Computed values

## t-Hf₀.₅Zr₀.₅O₂:Co (P42/nmc) with 9.38% Co on the cation sublattice and 4.69% charge-compensating V_O on the O sublattice, stress-free, one quasi-random Zr15Hf14Co3O61 cell
r²SCAN+rVV10 results
remark: the tetragonal cell is distorted, and is tetragonal only on average
Z*(Co), mean: 2.20 e
Z*(Hf), mean: 5.22 e
Z*(Zr), mean: 5.31 e
Z*(O), mean: -2.61 e